Computed values

Within r2SCAN+rVV10, Y6SnBi2Te3 (space group C2/m) is found to have a stiffness coefficient c44 of 65.4 GPa, a stiffness coefficient c55 of 30.7 GPa, a stiffness coefficient c66 of 27.1 GPa, a stiffness coefficient c15 of 17.6 GPa, a stiffness coefficient c25 of -8.9 GPa and a stiffness coefficient c35 of -7.0 GPa. monoclinic CuCrHfS4 (space group No. 8) was studied in r²SCAN, where its stiffness coefficient c44 equals 48.5 GPa, its stiffness coefficient c55 equals 18.5 GPa, its stiffness coefficient c66 equals 19.0 GPa, its stiffness coefficient c15 equals 6.8 GPa, its stiffness coefficient c25 equals 4.7 GPa and its stiffness coefficient c35 equals -9.5 GPa. Within r²SCAN, tetragonal MgV2Rh9 (space group No. 123) (remark: metallic, and in good metals electrons carry most of the heat) is found to have a Pugh's ratio B/G of 1.86, a longitudinal wave speed c_L of 6.22 km s⁻¹, a transverse speed of sound of 3.48 km s⁻¹, a mean acoustic wave velocity of 3.87 km s⁻¹, a Θ_D of 482 K and a minimum phonon thermal conductivity of 1.3 W m-1 K-1. Within r²SCAN, Sr2Ni3GaGe4 (space group P-4m2) is found to have an optical reflectivity R at 450 nm of 36 %, an optical reflectivity R at 550 nm of 48 %, an optical reflectivity R at 633 nm of 56 % and an optical reflectivity R at 650 nm of 55 %.